Computed values

* monoclinic Nb1 O4 Si1 (#3): DFT-PBEsol enthalpy of formation -2.51 eV/atom